Relaxed structures from a DFT study of In on Ge's site at the 90° Shockley partial in Ge (Fd-3m)

They can include metastable forms and reference structures, such as a clean host or a free molecule. Learned potentials proposed many of the starting structures, and made any amorphous part.

The defect in the dipole's cell (Ge575In, charge -1), relaxed in r2SCAN:
576
Lattice="19.6782 -19.7375 0.0104 21.9969 19.7375 -0.0297 0 0 16.0607" pbc="T T T"
Ge 20.503 -16.855 0.016
Ge 22.785 -16.017 0.014
Ge 15.735 -13.565 0.013
Ge 22.696 -13.558 0.009
Ge 18.052 -12.737 0.014
Ge 24.975 -12.691 0.006
Ge 11.008 -10.295 0.017
Ge 18.022 -10.27 0.01
Ge 24.95 -10.249 0.002
Ge 20.343 -9.45 0.008
Ge 20.376 -6.988 0.008
Ge 15.733 -6.161 0.001
Ge 22.7 -6.163 0.002
Ge 29.579 -6.184 0.008
Ge 8.612 -6.144 0.009
Ge 36.351 -3.796 -0.004
Ge 15.834 -3.692 0.001
Ge 22.783 -3.701 0.018
Ge 3.831 -2.876 0.021
Ge 18.206 -2.881 0
Ge 25.105 -2.876 0.005
Ge 18.524 -0.428 0.008
Ge 1.127 0.415 0.032
Ge 35.524 2.819 0.006
Ge 7.673 2.916 -0.005
Ge 21.154 2.87 -0.001
Ge 14.359 3.015 0.016
Ge 30.617 3.596 0.044
Ge 23.501 3.703 -0.003
Ge 37.825 3.706 -0.003
Ge 16.661 3.764 0.002
Ge 30.648 6.095 0.016
Ge 16.72 6.201 0.005
Ge 23.609 6.165 -0.003
Ge 32.998 6.937 -0.01
Ge 12.171 7.017 -0.012
Ge 19.026 7.007 -0.003
Ge 25.95 6.979 -0.001
Ge 12.167 9.432 -0.001
Ge 25.98 9.448 -0.004
Ge 19.046 9.455 0
Ge 14.458 10.256 0.024
Ge 21.349 10.283 -0.008
Ge 28.314 10.262 0.009
Ge 21.314 12.741 -0.009
Ge 28.289 12.74 -0.005
Ge 16.72 13.506 -0.012
Ge 23.618 13.567 -0.012
Ge 23.525 16.027 -0.012
Ge 18.916 16.835 -0.004
Ge 29.598 -3.732 0.053
Ge 31.918 -2.982 0.148
Ge 3.494 -0.413 0.083
Ge 7.95 0.449 0.072
Ge 14.427 12.692 0.051
Ge 13.925 0.637 0.274
Ge 32.482 -0.64 0.683
Ge 11.605 0.646 1.304
Ge 34.793 -0.632 1.724
Ge 11.044 2.998 1.842
Ge 12.197 -6.083 1.942
Ge 12.232 -3.579 1.873
Ge 24.341 0.408 1.933
Ge 8.718 7.069 1.937
Ge 17.046 -16.853 2.023
Ge 19.34 -16.014 2.025
Ge 19.236 -13.556 2.019
Ge 26.126 -13.525 1.998
Ge 14.503 -12.796 2.019
Ge 21.538 -12.73 2.015
Ge 14.501 -10.299 2.011
Ge 21.505 -10.272 2.011
Ge 28.379 -10.246 1.98
Ge 16.84 -9.465 2.02
Ge 30.694 -9.495 2.001
Ge 9.838 -9.436 2.026
Ge 23.809 -9.436 2.011
Ge 30.681 -7.074 2.002
Ge 16.875 -6.985 2.022
Ge 23.837 -6.984 2.01
Ge 9.844 -6.926 2.012
Ge 19.219 -6.17 2.017
Ge 26.147 -6.165 2
Ge 5.037 -3.686 2.033
Ge 19.314 -3.702 2.025
Ge 26.235 -3.709 2.002
Ge 35.226 -3.021 2.01
Ge 21.657 -2.874 2.016
Ge 7.358 -2.826 2.043
Ge 14.675 -2.821 1.984
Ge 21.966 -0.42 1.99
Ge 28.802 -0.445 1.953
Ge 17.492 0.422 2.036
Ge 39.369 0.42 1.99
Ge 4.265 2.888 2.015
Ge 17.72 2.88 2.013
Ge 24.657 2.863 1.994
Ge 34.169 3.529 2.001
Ge 20.041 3.706 2.008
Ge 27.048 3.662 1.992
Ge 6.51 3.77 1.98
Ge 13.276 3.887 2.002
Ge 27.123 6.14 2
Ge 34.158 6.052 1.993
Ge 20.146 6.163 2.005
Ge 13.304 6.29 2.018
Ge 29.488 6.927 2.039
Ge 15.61 7.034 2.015
Ge 22.465 6.997 2.002
Ge 29.506 9.43 2.015
Ge 15.612 9.462 2.026
Ge 22.499 9.459 2.002
Ge 17.905 10.279 2.01
Ge 24.819 10.287 2
Ge 17.865 12.723 2.008
Ge 24.794 12.752 1.999
Ge 20.153 13.556 2.002
Ge 27.116 13.583 2.002
Ge 20.066 16.007 2
Ge 22.341 16.849 1.998
Ge 22.019 19.311 2.005
Ge 32.969 -6.278 2.1
Ge 28.552 -2.91 2.061
Ge 15.179 -0.391 2.082
Ge 4.67 0.436 2.088
Ge 31.707 2.763 2.115
Ge 32.955 -3.852 2.158
Ge 7.085 -0.355 2.197
Ge 31.098 0.354 2.417
Ge 11.742 -0.36 3.607
Ge 35.758 0.349 3.829
Ge 11.131 -2.767 3.91
Ge 38.174 -0.439 3.937
Ge 27.662 0.387 3.931
Ge 9.888 3.854 3.862
Ge 9.874 6.278 3.921
Ge 20.514 -16.849 4.032
Ge 22.792 -16.007 4.032
Ge 15.726 -13.585 4.021
Ge 22.693 -13.556 4.024
Ge 18.047 -12.751 4.023
Ge 24.98 -12.725 4.017
Ge 11.005 -10.304 4.028
Ge 18.022 -10.284 4.021
Ge 24.942 -10.28 4.015
Ge 20.344 -9.46 4.019
Ge 27.235 -9.461 3.997
Ge 13.333 -9.43 4.009
Ge 20.377 -6.997 4.018
Ge 27.236 -7.033 4.009
Ge 13.349 -6.926 3.986
Ge 29.548 -6.307 4.013
Ge 22.697 -6.165 4.016
Ge 8.683 -6.054 4.031
Ge 15.711 -6.133 4.027
Ge 29.569 -3.9 4.026
Ge 36.336 -3.771 4.044
Ge 15.778 -3.651 4.034
Ge 22.796 -3.707 4.011
Ge 8.671 -3.533 4.024
Ge 3.808 -2.885 4.032
Ge 18.166 -2.864 4.029
Ge 25.12 -2.885 4.005
Ge 3.478 -0.421 4.038
Ge 25.348 -0.426 3.981
Ge 1.151 0.427 4.012
Ge 20.87 0.417 4.031
Ge 28.157 2.82 4.034
Ge 35.485 2.821 3.981
Ge 14.299 2.895 3.981
Ge 21.164 2.873 4.013
Ge 7.622 3.017 4.015
Ge 16.608 3.709 4.017
Ge 23.512 3.704 4
Ge 37.807 3.684 3.99
Ge 16.701 6.163 4.02
Ge 23.619 6.172 4.005
Ge 32.996 6.923 4.012
Ge 19.01 6.982 4.012
Ge 25.961 6.997 3.999
Ge 12.162 7.07 4.015
Ge 19.039 9.434 4.011
Ge 12.153 9.491 4.022
Ge 25.998 9.473 4.003
Ge 14.466 10.247 4.041
Ge 21.341 10.271 4.012
Ge 28.339 10.301 4.013
Ge 21.307 12.728 4.009
Ge 28.338 12.796 4.005
Ge 16.717 13.523 4.025
Ge 23.609 13.556 4.006
Ge 23.515 16.013 4
Ge 18.904 16.847 4
Ge 18.497 -0.411 4.085
Ge 14.038 0.436 4.063
Ge 30.604 3.576 4.15
Ge 30.641 6.081 4.081
Ge 14.446 12.67 4.076
Ge 31.801 -3.005 4.185
Ge 8.05 0.628 4.3
Ge 31.233 -0.651 4.72
Ge 10.36 0.638 5.341
Ge 28.909 -0.641 5.743
Ge 39.349 0.41 5.943
Ge 10.923 2.979 5.869
Ge 17.016 -16.864 6.033
Ge 19.319 -16.028 6.037
Ge 19.224 -13.568 6.035
Ge 26.124 -13.509 6.039
Ge 14.55 -12.744 6.028
Ge 21.528 -12.741 6.033
Ge 14.526 -10.265 6.014
Ge 21.494 -10.284 6.03
Ge 28.387 -10.256 6.001
Ge 23.798 -9.455 6.023
Ge 30.687 -9.46 6.038
Ge 9.837 -9.443 6.037
Ge 16.859 -9.449 6.026
Ge 16.89 -6.98 6.022
Ge 23.818 -7.007 6.024
Ge 9.843 -6.937 6.035
Ge 19.231 -6.168 6.024
Ge 26.125 -6.201 6.018
Ge 12.192 -6.092 6.011
Ge 26.179 -3.763 6.018
Ge 5.019 -3.708 6.03
Ge 19.328 -3.706 6.017
Ge 12.219 -3.589 5.986
Ge 28.487 -3.024 5.989
Ge 21.67 -2.874 6.013
Ge 35.172 -2.923 6.03
Ge 7.32 -2.822 6.021
Ge 34.89 -0.455 5.954
Ge 21.981 -0.421 6.03
Ge 24.315 0.426 6.009
Ge 4.271 2.901 6.029
Ge 17.707 2.872 6.029
Ge 24.632 2.88 6.017
Ge 13.237 3.731 5.994
Ge 20.038 3.698 6.019
Ge 26.999 3.709 6.01
Ge 34.311 3.662 6.026
Ge 6.521 3.794 6.043
Ge 34.228 6.139 6.015
Ge 13.273 6.174 5.999
Ge 20.143 6.16 6.02
Ge 27.104 6.173 6.014
Ge 8.734 7.048 5.956
Ge 15.575 6.989 6.027
Ge 22.467 6.986 6.016
Ge 15.594 9.43 6.044
Ge 22.498 9.449 6.017
Ge 29.496 9.456 6.029
Ge 17.897 10.246 6.018
Ge 24.819 10.271 6.015
Ge 17.869 12.688 6.016
Ge 24.789 12.737 6.012
Ge 20.149 13.557 6.013
Ge 27.107 13.563 6.012
Ge 20.071 16.015 6.005
Ge 22.349 16.854 6.005
Ge 22.039 19.32 5.982
Ge 30.675 -7.037 6.053
Ge 32.976 -6.265 6.091
Ge 14.63 -2.819 6.07
Ge 6.804 -0.384 6.129
Ge 4.502 0.434 6.069
Ge 17.321 0.427 6.096
Ge 31.987 2.797 6.138
Ge 29.462 6.969 6.052
Ge 32.952 -3.841 6.15
Ge 14.895 -0.352 6.204
Ge 32.609 0.382 6.439
Ge 10.229 -0.391 7.62
Ge 27.935 0.383 7.827
Ge 10.851 -2.803 7.917
Ge 25.517 -0.43 7.95
Ge 36.035 0.378 7.929
Ge 9.89 3.839 7.911
Ge 20.503 -16.855 8.046
Ge 22.785 -16.017 8.044
Ge 15.734 -13.566 8.043
Ge 22.696 -13.558 8.04
Ge 18.052 -12.738 8.044
Ge 24.975 -12.691 8.037
Ge 11.008 -10.296 8.047
Ge 18.021 -10.27 8.039
Ge 24.95 -10.248 8.035
Ge 13.345 -9.455 8.025
Ge 20.343 -9.45 8.037
Ge 27.252 -9.429 8.01
Ge 13.378 -6.967 8.001
Ge 20.376 -6.988 8.037
Ge 27.272 -6.988 8.027
Ge 15.733 -6.161 8.033
Ge 22.699 -6.164 8.034
Ge 8.612 -6.144 8.04
Ge 36.349 -3.798 7.997
Ge 8.528 -3.667 8.03
Ge 15.834 -3.692 8.034
Ge 22.782 -3.701 8.019
Ge 29.593 -3.728 8.032
Ge 18.206 -2.881 8.033
Ge 25.104 -2.876 8.01
Ge 18.524 -0.428 8.039
Ge 38.341 -0.436 7.986
Ge 20.858 0.416 8.019
Ge 28.2 2.84 7.968
Ge 35.522 2.817 8.035
Ge 7.673 2.916 8.025
Ge 21.154 2.87 8.031
Ge 14.359 3.015 8.046
Ge 23.501 3.703 8.029
Ge 37.824 3.705 8.026
Ge 16.661 3.764 8.033
Ge 30.649 6.092 8.042
Ge 16.72 6.201 8.036
Ge 23.609 6.165 8.028
Ge 9.866 6.26 7.964
Ge 32.998 6.936 8.02
Ge 12.171 7.016 7.998
Ge 19.026 7.007 8.029
Ge 25.95 6.979 8.031
Ge 12.168 9.43 8.001
Ge 25.981 9.448 8.029
Ge 19.045 9.455 8.032
Ge 21.349 10.283 8.024
Ge 28.315 10.262 8.04
Ge 21.314 12.741 8.022
Ge 28.289 12.74 8.027
Ge 16.719 13.505 8.013
Ge 23.618 13.567 8.02
Ge 23.525 16.027 8.018
Ge 18.913 16.835 8.007
Ge 29.577 -6.182 8.059
Ge 3.83 -2.876 8.052
Ge 3.494 -0.413 8.113
Ge 1.127 0.416 8.063
Ge 7.951 0.449 8.102
Ge 30.618 3.592 8.067
Ge 14.458 10.256 8.051
Ge 14.427 12.692 8.094
Ge 31.915 -2.99 8.194
Ge 13.926 0.638 8.305
Ge 32.476 -0.647 8.72
Ge 11.606 0.648 9.334
Ge 34.791 -0.641 9.756
Ge 12.234 -3.578 9.905
Ge 28.783 -0.415 9.95
Ge 11.043 2.999 9.871
Ge 19.234 -13.558 10.048
Ge 26.124 -13.53 10.028
Ge 14.503 -12.796 10.049
Ge 21.536 -12.731 10.045
Ge 14.502 -10.299 10.041
Ge 21.505 -10.272 10.041
Ge 28.379 -10.251 10.014
Ge 30.705 -9.526 10.009
Ge 23.807 -9.436 10.043
Ge 30.686 -7.119 10.032
Ge 23.846 -6.981 10.041
Ge 9.844 -6.927 10.043
Ge 19.223 -6.17 10.048
Ge 26.157 -6.155 10.038
Ge 12.198 -6.083 9.973
Ge 26.227 -3.692 10.002
Ge 35.251 -3.028 10.017
Ge 21.679 -2.877 10.04
Ge 14.679 -2.819 10.018
Ge 28.509 -2.85 9.987
Ge 21.973 -0.422 10.019
Ge 24.347 0.405 9.967
Ge 39.365 0.417 10.019
Ge 4.263 2.885 10.045
Ge 17.72 2.88 10.045
Ge 24.661 2.859 10.022
Ge 34.166 3.528 10.03
Ge 27.056 3.647 10.019
Ge 20.043 3.705 10.041
Ge 6.508 3.766 10.01
Ge 13.274 3.894 10.027
Ge 27.127 6.129 10.027
Ge 34.158 6.05 10.023
Ge 20.145 6.163 10.037
Ge 13.3 6.298 10.04
Ge 15.608 7.035 10.044
Ge 22.465 6.996 10.035
Ge 8.716 7.066 9.966
Ge 29.507 9.427 10.045
Ge 22.498 9.458 10.034
Ge 17.901 10.282 10.039
Ge 24.819 10.283 10.033
Ge 17.862 12.726 10.038
Ge 24.793 12.75 10.031
Ge 20.15 13.556 10.031
Ge 27.115 13.582 10.034
Ge 20.054 16.006 10.023
Ge 22.331 16.847 10.023
Ge 22.014 19.308 10.032
Ge 17.044 -16.855 10.053
Ge 19.337 -16.016 10.055
Ge 16.841 -9.464 10.05
Ge 9.838 -9.437 10.056
Ge 16.878 -6.984 10.053
Ge 32.96 -6.272 10.138
Ge 5.034 -3.687 10.065
Ge 19.329 -3.702 10.052
Ge 7.356 -2.826 10.074
Ge 15.18 -0.388 10.115
Ge 4.668 0.434 10.119
Ge 17.494 0.422 10.069
Ge 31.705 2.759 10.141
Ge 29.491 6.922 10.069
Ge 15.608 9.463 10.056
Ge 32.989 -3.843 10.195
Ge 7.084 -0.356 10.227
Ge 31.084 0.355 10.444
Ge 11.741 -0.358 11.638
Ge 11.131 -2.766 11.94
Ge 35.754 0.345 11.861
Ge 9.887 3.854 11.892
Ge 24.967 -12.746 12.047
Ge 24.923 -10.309 12.045
Ge 20.345 -9.459 12.05
Ge 27.206 -9.493 12.027
Ge 13.335 -9.429 12.04
Ge 27.229 -7.077 12.039
Ge 20.383 -6.997 12.049
Ge 13.352 -6.924 12.016
Ge 29.545 -6.438 12.04
Ge 22.704 -6.164 12.047
In 29.571 -3.927 12.033
Ge 22.815 -3.706 12.043
Ge 25.141 -2.886 12.036
Ge 25.359 -0.428 12.014
Ge 38.171 -0.441 11.968
Ge 1.145 0.421 12.042
Ge 27.676 0.375 11.969
Ge 35.482 2.818 12.011
Ge 14.295 2.904 12.011
Ge 21.168 2.87 12.044
Ge 7.621 3.015 12.045
Ge 16.607 3.711 12.048
Ge 23.518 3.698 12.032
Ge 37.804 3.682 12.02
Ge 16.697 6.165 12.05
Ge 23.622 6.166 12.035
Ge 9.873 6.277 11.951
Ge 32.997 6.924 12.042
Ge 19.008 6.984 12.042
Ge 25.966 6.983 12.031
Ge 12.162 7.069 12.045
Ge 19.034 9.436 12.041
Ge 26 9.463 12.034
Ge 21.337 10.271 12.042
Ge 28.34 10.296 12.043
Ge 21.303 12.729 12.039
Ge 28.337 12.793 12.035
Ge 23.606 13.555 12.036
Ge 23.504 16.012 12.03
Ge 18.902 16.844 12.03
Ge 20.507 -16.856 12.062
Ge 22.785 -16.018 12.062
Ge 15.726 -13.585 12.052
Ge 22.682 -13.57 12.054
Ge 18.047 -12.751 12.054
Ge 11.007 -10.304 12.058
Ge 18.024 -10.284 12.052
Ge 8.682 -6.055 12.061
Ge 15.715 -6.132 12.057
Ge 36.334 -3.769 12.075
Ge 15.789 -3.65 12.064
Ge 8.671 -3.534 12.054
Ge 3.8 -2.887 12.062
Ge 18.184 -2.865 12.059
Ge 3.474 -0.423 12.068
Ge 18.504 -0.411 12.116
Ge 14.036 0.443 12.093
Ge 20.878 0.414 12.063
Ge 28.164 2.809 12.068
Ge 30.643 6.078 12.111
Ge 12.151 9.487 12.052
Ge 14.463 10.247 12.072
Ge 14.443 12.67 12.107
Ge 16.714 13.525 12.056
Ge 31.908 -2.956 12.216
Ge 30.608 3.574 12.18
Ge 8.05 0.627 12.331
Ge 31.264 -0.646 12.751
Ge 10.36 0.639 13.372
Ge 28.924 -0.646 13.794
Ge 10.922 2.98 13.901
Ge 14.529 -10.262 14.045
Ge 28.386 -10.26 14.028
Ge 26.133 -6.192 14.041
Ge 12.192 -6.092 14.04
Ge 12.221 -3.589 14.015
Ge 7.317 -2.823 14.05
Ge 34.889 -0.456 13.989
Ge 24.326 0.421 14.043
Ge 39.347 0.408 13.974
Ge 13.234 3.738 14.028
Ge 20.039 3.697 14.048
Ge 34.232 6.144 14.045
Ge 13.268 6.183 14.037
Ge 20.143 6.159 14.049
Ge 8.732 7.045 13.988
Ge 22.467 6.985 14.044
Ge 22.497 9.447 14.045
Ge 24.819 10.268 14.043
Ge 17.866 12.691 14.047
Ge 24.788 12.735 14.04
Ge 20.146 13.556 14.045
Ge 27.106 13.562 14.041
Ge 20.061 16.014 14.042
Ge 22.341 16.852 14.04
Ge 22.036 19.318 14.014
Ge 17.014 -16.866 14.064
Ge 19.317 -16.03 14.067
Ge 19.222 -13.569 14.066
Ge 26.122 -13.514 14.069
Ge 14.554 -12.739 14.059
Ge 21.527 -12.743 14.063
Ge 21.493 -10.284 14.062
Ge 23.796 -9.456 14.052
Ge 30.697 -9.489 14.089
Ge 9.837 -9.444 14.067
Ge 16.862 -9.447 14.056
Ge 30.68 -7.08 14.079
Ge 16.894 -6.978 14.052
Ge 23.828 -7.005 14.055
Ge 9.844 -6.938 14.064
Ge 32.967 -6.257 14.116
Ge 19.236 -6.167 14.054
Ge 5.016 -3.71 14.058
Ge 19.344 -3.705 14.052
Ge 26.172 -3.748 14.077
Ge 28.453 -2.995 14.12
Ge 21.692 -2.876 14.051
Ge 35.2 -2.924 14.085
Ge 14.633 -2.817 14.097
Ge 21.991 -0.423 14.063
Ge 4.5 0.431 14.099
Ge 17.323 0.427 14.124
Ge 4.269 2.898 14.059
Ge 17.707 2.872 14.058
Ge 24.639 2.875 14.052
Ge 27.011 3.69 14.052
Ge 34.314 3.669 14.057
Ge 6.519 3.79 14.074
Ge 27.109 6.159 14.05
Ge 15.573 6.99 14.059
Ge 29.464 6.965 14.083
Ge 15.591 9.43 14.075
Ge 29.497 9.453 14.059
Ge 17.893 10.248 14.05
Ge 32.986 -3.83 14.178
Ge 6.803 -0.385 14.159
Ge 14.896 -0.349 14.232
Ge 31.991 2.813 14.177
Ge 32.613 0.406 14.474
Ge 10.229 -0.391 15.65
Ge 10.851 -2.804 15.945
Ge 27.953 0.363 15.874
Ge 9.89 3.839 15.943
Ge 27.252 -9.429 16.036
Ge 13.378 -6.966 16.031
Ge 25.527 -0.432 15.988
Ge 38.345 -0.436 16.02
Ge 20.858 0.416 16.047
Ge 36.04 0.381 15.956
Ge 28.204 2.827 16.028
Ge 9.866 6.26 15.996
Ge 13.345 -9.454 16.055
Ge 27.272 -6.988 16.051
Ge 8.528 -3.668 16.058
